{"formula": "diamond cubic Si", "sg": "Fd-3m", "case": "S on Si's site next to interstitial H, net spin 0 μB at charge +1 and 1 μB at charge 0", "xc": "DFT-r2SCAN", "remark": "depends on the cell's size; such barriers missed their lab check, and real ones can be far lower", "Marcus electron-capture barrier, q = +1 [eV]": 0.00}
{"formula": "monoclinic HfO2", "case": "defect pair of an oxygen vacancy and a fluorine dopant on an oxygen site, on the O site with 3 Hf neighbours at a mean 2.08 Å and the O site with 3 Hf neighbours at a mean 2.08 Å, net spin 0 μB at charge +3 and 1 μB at charge +2", "xc": "DFT-r2SCAN", "remark": "the pair isn't bound at some charges; such barriers missed their lab check, and real ones can be far lower", "Marcus electron-capture barrier, q = +3 [eV]": 0.09}
{"formula": "α-GaN", "case": "rhodium interstitial defect, net spin 1 μB at charge +2 and 2 μB at charge +1", "xc": "DFT-HSE06", "remark": "such barriers missed their lab check, and real ones can be far lower", "Marcus electron-capture barrier, q = +2 [eV]": 0.23, "hole capture barrier from Marcus theory (initial charge state +1) [eV]": 0.12}
{"formula": "α-quartz SiO2", "sg": "P3221", "case": "P on O's site, net spin 1 μB at charge +4 and 0 μB at charge +3, in a metastable form at charge +4", "xc": "DFT-HSE06", "remark": "it has rearranged away from the named sites; one charge is never the lowest (negative U); an unsure charge correction; one vibration describes it poorly; such barriers missed their lab check, and real ones can be far lower", "Marcus electron-capture barrier, q = +4 [eV]": 2.25, "Eb,p (classical, CC diagram, q = +3 before capture) [eV]": 0.93, "hole capture barrier from Marcus theory (initial charge state +3) [eV]": 0.35}
{"formula": "4H-SiC", "sg": "P63mc", "case": "beryllium dopant on a carbon site, on the quasi-cubic site of C, net spin 2 μB at charge +2 and 3 μB at charge +1, in a metastable form at charge +2", "xc": "DD-r2SCAN", "remark": "it has rearranged away from the named sites; one charge is never the lowest (negative U); one vibration describes it poorly; the carrier moves to other atoms on the way, and a lower barrier may exist; such barriers missed their lab check, and real ones can be far lower", "Marcus electron-capture barrier, q = +2 [eV]": 0.49}
{"formula": "beta-Ga2O3", "case": "nitrogen dopant on an oxygen site, on the O site with 3 Ga neighbours at a mean 1.91 Å, net spin 1 μB at charge +4 and 0 μB at charge +3", "xc": "DFT-r2SCAN", "remark": "it has rearranged away from the named sites; the same atoms are lower as another defect; one charge is never the lowest (negative U); the spin is unsure; the host also self-traps holes; from an extrapolated curve; such barriers missed their lab check, and real ones can be far lower", "hole capture barrier from Marcus theory (initial charge state +3) [eV]": 0.29}
{"formula": "zinc-blende SiGe", "sg": "F-43m", "case": "Mn on Si's site, an ordered alloy, net spin 2 μB at charge +1 and 3 μB at charge 0", "xc": "DD-r2SCAN", "remark": "may be a broken-symmetry spin state; the carrier changes its orbital on the way; such barriers missed their lab check, and real ones can be far lower", "hole capture barrier from Marcus theory (initial charge state 0) [eV]": 0.01}
{"formula": "wurtzite AlN", "sg": "P63mc", "case": "mercury dopant on an aluminum site, net spin 2 μB at charge +1 and 1 μB at charge 0", "xc": "HISS", "remark": "such barriers missed their lab check, and real ones can be far lower", "hole capture barrier from Marcus theory (initial charge state 0) [eV]": 0.03}
{"formula": "β-Si3N4", "case": "selenium dopant on a nitrogen site, on the N site with 3 Si neighbours at a mean 1.74 Å, net spin 1 μB at charge -2 and 0 μB at charge -3", "xc": "DD-r2SCAN", "remark": "it has rearranged away from the named sites; one charge is never the lowest (negative U); the carrier changes its orbital on the way; one vibration describes it poorly; such barriers missed their lab check, and real ones can be far lower", "Marcus electron-capture barrier, q = -2 [eV]": 0.05}
{"formula": "monoclinic ZrO2", "sg": "P21/c", "case": "vacancy of O, on the O site with 3 Zr neighbours at a mean 2.09 Å, net spin 0 μB at charge +2 and 1 μB at charge +1", "xc": "DFT-HSE06", "remark": "such barriers missed their lab check, and real ones can be far lower", "Marcus electron-capture barrier, q = +2 [eV]": 0.05}
{"formula": "α-Al2O3", "sg": "R-3c", "case": "rhodium interstitial defect, net spin 2 μB at charge +1 and 1 μB at charge 0", "xc": "DFT-HSE06", "remark": "the carrier changes its orbital on the way; such barriers missed their lab check, and real ones can be far lower", "Marcus electron-capture barrier, q = +1 [eV]": 0.02, "hole capture barrier from Marcus theory (initial charge state 0) [eV]": 1.45}